At the RPBE level, Sn diffusion along the (11-22)[1-100] symmetric tilt grain boundary in hcp Ru (remark: the same calculation in r2SCAN missed its lab check) shows an energy change on segregation from the lowest-energy site in bulk Ru (negative if energetically favourable) of -0.53 eV.